elementary step HI* + Cl* ⟶ HCl* + I* on Cl-precovered Rh(111) at 6.0 Cl per nm², surface cell area 1.01 nm²
functional: harmonic transition-state theory on rev-vdW-DF2
remark: this method missed its lab check on clean surfaces' barriers; the barrier may be too low, as DFT didn't follow the whole path; DFT didn't follow the whole path
log10 of the site-normalized forward rate constant in s⁻¹ at unit coverages, 200 °C: 5.9
log10 of the site-normalized forward rate constant in s⁻¹ at unit coverages, 300 °C: 7.1
log10 of the site-normalized forward rate constant in s⁻¹ at unit coverages, 400 °C: 7.8
log10(k$_{rev}$/s⁻¹) at 300 °C, per site at unit coverages: 2.2

H-terminated 4H-SiC(0001) (one H per top Si) with 9.2 H per nm² replaced by I, removal of one surface atom as SiI3(g), 0.98 nm² surface cell
functional: HSE06//r²SCAN+rVV10
remark: not checked against measurements; a rebuilt layer, which a real surface needn't reach; an upper bound; on the hexagonally stacked one of this polytype's two terraces
ΔE$_{removal}$ at the most favorable site found, with any ligands drawn from the surface: 0.05 eV

OH-terminated α-cristobalite SiO$_{2}$(101) with 4.9 OH nm⁻² as single silanols, reaction O-SnMe3* + NH3 → O-SnMe2(NH2)* + CH4 (co-reactant's ligand exchange; following O-H* + SnMe4 → O-SnMe3* + CH4; the grafted Sn is bonded to one O of the surface), 1.63 nm² supercell
functional: transition-state theory on HSE06-D3(BJ)//r²SCAN+rVV10
remark: r2SCAN+rVV10 missed its lab check on barriers; a higher saddle may lie on the way
log10 of the reaction rate per free site (s⁻¹) from the gas phase at 1 Torr and 100 °C: -13.0
log10 of the reaction rate per free site (s⁻¹) from the gas phase at 1 Torr and 200 °C: -9.9
log10 of the reaction rate per free site (s⁻¹) from the gas phase at 1 Torr and 300 °C: -7.8
log10 of the reaction rate per free site (s⁻¹) from the gas phase at 1 Torr and 400 °C: -6.4
log10 of the rate constant (s⁻¹) for reaction from the adsorbed state at 100 °C: -11.2
log10 of the rate constant (s⁻¹) for reaction from the adsorbed state at 200 °C: -6.4

amorphous InGaZnO$_{4}$ with 6.9 OH groups/nm², C atom (bonded to 3 H and In; C-In 2.18 Å) of intact adsorbed (3-dimethylaminopropyl)dimethylindium, at a coverage of 0.86/nm²
functional: r²SCAN ΔSCF on r²SCAN+rVV10 geometries
remark: its lab check passed, but had no case like this; one small patch, and a learned potential made the glass; the surface is metastable, as it has a lower form; partly dissociated, with a bond stretched by over 18%; a bond of the surface opens
E$_{B}$(C 1s) (adsorbate-free surface E$_{vac}$ = 0, calibrated to one experimental line): 288.13 eV